Computed values

Calculations on the initial uptake of bis(cyclopentadienyl)dihydridomolybdenum with no inhibitor on clean Mo(110) compared with amorphous SiO<sub>2</sub> with an OH density of 4.1 nm⁻² (partial pressure of the precursor: 10 Pa) with transition-state theory on rev-vdW-DF2//r2SCAN+rVV10 (no better than guessing on published processes) (remark: this method missed its lab check on sticking probabilities; first steps on ideal surfaces, not a film's selectivity; one patch of a glass that a learned potential made; the limits are for a further step that takes 1 s or no time; the slab has a lower form; this approach missed its lab check on selectivity; uptake on Mo(110) may be too high; uptake on SiO2 may be too high) yield a lower limit of log10 of the uptake rate on Mo(110) over that on SiO2 (150 °C) of 4.5, a lower limit of log10 of the uptake rate on Mo(110) over that on SiO2 (250 °C) of 4.5, a upper limit of log10 of the uptake rate on Mo(110) over that on SiO2 (150 °C) of 7.5 and a upper limit of log10 of the uptake rate on Mo(110) over that on SiO2 (250 °C) of 6.9.